First-principles data

As2 Co3 Mn3 P1 (P-6) by MACE-MPA-0 (machine-learned potential) → incompressibility 138 GPa
Al1 Ga1 In2 Se3 Te1 (Cm) by PET-OMAD-S+D3(BJ) (machine-learned potential) → incompressibility 35 GPa
Al1 Co2 In1 Sb2 Zr12 (P-6) by PBEsol → ΔH_f -0.47 eV per atom
SnSi2Ge3 (P3m1), Al substituting for Si (site 2 of 2), 1 in 8 by PW91 → density of states within about 0.4 eV of the Fermi energy 0.116 states/eV per atom